Computed values

## InGaZnO4 in a low-density amorphous state at 4.75 g/cm³, O atom (bonded to 2 In and 1 Ga; 3.79 Å from the defect) at interstitial H (charge -1; as H on metal; nearest metals In at 1.8 Å, Ga at 3.0 Å, Ga at 3.0 Å, In at 3.0 Å and Zn at 3.1 Å)
LAK on r2SCAN geometries results
remark: such values missed their lab check; a learned potential made the glass; usually not the lowest form at this charge
¹⁷O quadrupole coupling C_Q (eQV_zz/h): 4.14 MHz

## amorphous 4:2:3 indium-gallium-zinc oxide, O atom (bonded to 3 In and 1 Zn; 2.97 Å from the defect) at an O vacancy holding one H (charge +1; as H on metal; the missing O was bonded to 2 In and 1 Ga; nearest metals Ga at 1.7 Å, In at 2.2 Å, In at 2.3 Å, Zn at 2.7 Å and Zn at 3.5 Å)
LAK on r2SCAN geometries results
remark: such values missed their lab check; a learned potential made the glass
¹⁷O quadrupole coupling C_Q (eQV_zz/h): -2.38 MHz